{"compound": "H-terminated Ge(111) with one H per top-layer Ge atom", "system": "etch step (*Ge)3Ge(CH3) + HF(g) → (*Ge)2GeF(CH3) + *GeH (HF breaking the Ge-Ge back bond), surface area of 1.25 nm² per cell", "method": "rev-vdW-DF2//r2SCAN+rVV10", "remark": "r2SCAN+rVV10 missed its lab check on barriers", "activation energy from the adsorbed state [eV]": 1.96, "transition state energy with respect to the separated reactants [eV]": 1.81, "transition-state energy relative to the final state, E_TS − E_FS [eV]": 1.22}
{"compound": "NH2/NH-terminated β-Si3N4(10-10) (4.5 NH2/nm², 4.5 NH/nm²)", "system": "etch step (*N)2Si(OH)2 + H2O(g) + H2O(g) → (*N)Si(OH)3 + *NH + H2O(g) (H2O breaking the Si-N back bond, with a second H2O as the proton's relay; once the site has reacted with 1 H2O), simulation cell of 1.32 nm²", "method": "rev-vdW-DF2//r2SCAN+rVV10", "remark": "r2SCAN+rVV10 missed its lab check on barriers", "activation energy from the adsorbed state [eV]": 2.43, "TS energy relative to isolated reactants [eV]": 1.07, "reverse barrier from the adsorbed products [eV]": 1.66}
{"compound": "clean AlN(000-1)-(2×2) surface with Al adatoms", "system": "reaction C3H8(g) → CH(CH3)2* + H* (dissociative adsorption; CH(CH3)2 goes to the Al adatom and H to the N rest atom) at an adatom and the nearest rest atom (bare Al and bare N), A = 1.00 nm² per surface cell", "method": "RPBE//r2SCAN+rVV10", "remark": "r2SCAN+rVV10 missed its lab check on barriers", "activation energy from the adsorbed state [eV]": 1.25, "E_TS relative to separated reactants [eV]": 1.24, "reverse barrier height E_b,rev [eV]": 2.98}
{"compound": "H-covered Si0.5Ge0.5(100) surface (2×1, 1 H on each dimer atom)", "system": "etch step (*Ge)(*Si)(*SiH)GeH + H2O(g) → (*Ge)(*Si)GeH(OH) + *SiH2 (H2O breaking the Ge-Si dimer bond), reacting Ge with initial Ge–H 1.54 Å, Ge–Si 2.40 and 2.46 Å and Ge–Ge 2.44 Å, 2.46 Å bond cleaved, 1.22 nm² supercell", "method": "RPBE//r2SCAN+rVV10", "remark": "r2SCAN+rVV10 missed its lab check on barriers; one random arrangement of the alloy", "activation energy from the adsorbed state [eV]": 1.38, "TS energy relative to isolated reactants [eV]": 1.52, "back-reaction barrier [eV]": 1.19, "largest energy rise from any state to a later one on the reaction profile (overall barrier) [eV]": 1.52}
{"compound": "hydroxylated ZrO2(001) of the monoclinic phase, with 7.5 bridging OH groups per nm²", "system": "reaction O-H* + O-Ta(NMe2)4* → (O)2Ta(NMe2)3* + HNMe2 (later ligand exchange; following O-H* + Ta(NMe2)5 → O-Ta(NMe2)4* + HNMe2; the grafted Ta is bonded to two O of the surface), in-plane supercell area of 1.07 nm²", "method": "r2SCAN+rVV10", "remark": "this method missed its lab check on barriers", "activation energy [eV]": 0.12, "reverse barrier from the adsorbed products [eV]": 0.53}
{"compound": "hydroxylated β-Ga2O3(010), with 5.8 terminal OH and 5.8 bridging OH per nm²", "system": "reaction O-GaEt2* + N2O → O-GaEt(OEt)* + N2 (oxidant's insertion; following O-H* + GaEt3 → O-GaEt2* + C2H6; the grafted Ga is bonded to one O and one OH of the surface), 1.37 nm² cell", "method": "ωB97M-V//r2SCAN+rVV10", "remark": "not checked against measurements", "activation energy from the adsorbed state [eV]": 2.49, "E_TS relative to separated reactants [eV]": 2.07, "reverse barrier from the adsorbed products [eV]": 6.03, "energetic span δE, max(E_j − E_i) with state j after state i, desorption included [eV]": 2.49}
{"compound": "uncovered (110) surface of SnO2 in the rutile structure", "system": "ligand transfer O* + SiF4 → O-SiF3* + F*, which hands F to a top Sn atom (originally bonded to 5 O), surface area of 1.29 nm² per cell", "method": "HSE06-D3(BJ)//r2SCAN+rVV10", "remark": "not checked against measurements; sensitive to the slab's thickness", "activation energy from the adsorbed state [eV]": 0.00, "transition state energy with respect to the separated reactants [eV]": -0.89, "transition-state energy relative to the final state, E_TS − E_FS [eV]": 0.95, "effective activation energy E_a,eff (largest uphill climb from any state to a later one) [eV]": 0.00}
{"compound": "glassy GeO2", "system": "reaction Ge-O + CH3OH → Ge-OCH3 + H-O of one molecule with one Ge-O bond, attack on the Ge of an GeO4 unit at one 1.77 Å bond chosen for a low saddle point, leaving O shared by 2 Ge with a bridging angle of 124°", "method": "rev-vdW-DF2 on r2SCAN+rVV10 geometries", "remark": "barely checked against measurements; a learned potential made the glass; other bonds change too; probably about 0.2 eV too low, to judge by coupled cluster on molecules; includes the molecule's move from another atom, where it may react more easily", "transition-state energy above the molecule's lowest state beside the bond [eV]": 0.73}